First-principles data

Task: estimate the DFT (PBEsol) result for neutral H in an interstitial position (H<sub>i</sub>) in Cu<sub>11</sub>CaSi (P-1) (calculated in a cell of 26 atoms).
Answer: mean density of states in a window of roughly ±0.4 eV centred on E<sub>F</sub> 0.317 states/eV per atom

Task: estimate the DFT (PBEsol) result for the (11-20) surface of Mn4AlSnC2 (P-6m2) (7.3 Å film) (remark: not the ground state).
Answer: average nearest-neighbor distance ⟨d<sub>NN</sub>⟩ 2.087 angstrom, slab thickness d between the centres of the outermost atoms 7.014 angstrom and min. internuclear distance 1.851 angstrom

Q: What does DFT (r2SCAN) give for a Ni<sub>2</sub>Pd<sub>4</sub>Ge<sub>2</sub>Si(010) slab (Amm2) (16.3 Å thick)?
A: The mean density of states in a window of roughly ±0.2 eV centred on E<sub>F</sub> is 0.307 states/eV per atom.

Q: What does vdW-DF-C09 give for Au<sub>4</sub>GeSb<sub>3</sub> (Pm-3m)?
A: The mean density of states in a window of roughly ±0.4 eV centred on E<sub>F</sub> is 0.454 states/eV per atom.

Task: estimate the hybrid DFT (HSE06) result for MgCo3Al2 (P4/mmm).
Answer: mean density of states in a window of roughly ±0.2 eV centred on E<sub>F</sub> 0.221 states/eV per atom

Task: estimate the GW (G0W0 from HSE06) result for AlGa<sub>4</sub>InSb<sub>6</sub> (P2).
Answer: computed widest gap in the density of states around E<sub>F</sub> 1.004 eV and computed energy of the lowest unoccupied state relative to the highest occupied state 1.004 eV

Task: estimate the vdW-DF result for the (110) surface of VNbO4 (C2/m) (11.0 Å film) (remark: doubtful: the gap is so narrow that the bands may be crossed or inverted).
Answer: computed bandgap 0.05 eV

Task: estimate the MS1 result for a zirconium monosulfide(100) slab (P4/nmm) (5.4 Å thick) (remark: doubtful: the cell's symmetry or starting geometry may have kept it from a lower structure).
Answer: mean density of states in a window of roughly ±0.2 eV centred on E<sub>F</sub> 0.940 states/eV per atom

Q: What does DFT (r2SCAN) give for a neutral Ti vacancy (site 2 of 2) in Ti2Mn2Ir2ZnAl (P-4m2) (32-atom cell)?
A: The mean outward NN displacement Δr around the defect is -0.369 angstrom and the maximum atomic displacement in the host lattice is 0.817 angstrom.

Q: What does DFT-LDA give for Rh<sub>3</sub>IrHf<sub>4</sub>As<sub>4</sub> (P-43m)?
A: The computed bandgap is 0.32 eV.

Task: estimate the DFT (PBEsol) result for Se-site Te (TeSe) in ZnMg<sub>3</sub>Se<sub>4</sub> (P-43m) (with 6.25% tellurium).
Answer: computed widest gap in the density of states around E<sub>F</sub> 1.957 eV and computed energy of the lowest unoccupied state relative to the highest occupied state 1.957 eV

Q: What does DFT-LDA give for Cs3AlGa2Bi3H3 (R3)?
A: The volume per atom is 27.9 Å^3/atom.

Q: What does DFT (PBEsol) give for Al<sub>2</sub>Ti<sub>5</sub>C<sub>3</sub> MAX phase?
A: The mean density of states in a window of roughly ±0.4 eV centred on E<sub>F</sub> is 0.352 states/eV per atom.

Task: estimate the DFT (r2SCAN) result for neutral H in an interstitial position (H<sub>i</sub>) in Rh<sub>2</sub>BaB<sub>2</sub> (I4/mmm) (calculated in a cell of 25 atoms).
Answer: maximum atomic displacement in the host lattice 0.184 angstrom

Q: What does rev-vdW-DF2 give for Zr-site Y (YZr) in 1T-zirconium ditelluride (P-3m1) (1/9 substitution)?
A: The energy of substitution is -0.58 eV.

Q: What does DFT (r2SCAN) give for GaMn<sub>2</sub>Ta (Fm-3m)?
A: The cell length a is 6.150 angstrom.